Computed values

Ge5 P6 Sn1 Sr3 (Cm, #8) was studied in MS0 (remark: doubtful: it includes the strain energy of another functional's geometry), where its formation energy equals -0.41 eV atom⁻¹.
Within PBEsol, Cu2 Ti1 Zn1 (P4/mmm, #123) is found to have a formation energy of -0.10 eV atom⁻¹.
Ge4 Hf1 Ru4 Zr2 (Immm, #71) was studied in LDA (remark: doubtful: it includes the strain energy of another functional's geometry), where its formation energy equals -0.58 eV atom⁻¹.
F7 K3 Si1 (P4/mbm, #127) was studied in LDA (remark: doubtful: it includes the strain energy of another functional's geometry), where its formation energy equals -3.31 eV atom⁻¹.
Within PBEsol, Sc4PbTe3 (Pm-3m) is found to have a formation energy of -1.00 eV atom⁻¹.
Within rVV10, Fe3 Pb1 Te2 (P63/mmc, #194) is found to have a formation energy of 0.26 eV atom⁻¹.
Al6 La1 Mn1 (P4/mmm, #123) (spins ferromagnetic) was studied in r²SCAN+rVV10 (remark: doubtful: it includes the strain energy of another functional's geometry), where its formation energy equals -0.27 eV atom⁻¹.
Within r2SCAN, ordered In2S0.5Te2.5 (C2/m, #12) is found to have a formation energy of -0.37 eV atom⁻¹.
Within MACE-MPA-0 (machine-learned potential), Cr4 Mo1 Nb2 Ta1 (Pmmm, #47) is found to have a formation energy of 0.14 eV atom⁻¹.
Within MS-PBEl, B1 Ga4 N2 P3 (R3m, #160) (remark: doubtful: it includes the strain energy of another functional's geometry) is found to have a formation energy of 0.17 eV atom⁻¹.
C1 Ge1 Si1 (Ima2, #46) was studied in SOGGA11 (remark: doubtful: it includes the strain energy of another functional's geometry), where its formation energy equals 0.45 eV atom⁻¹.
Cs1 Hf1 I3 (P63/mmc, #194) was studied in LDA (remark: doubtful: it includes the strain energy of another functional's geometry), where its formation energy equals -1.45 eV atom⁻¹.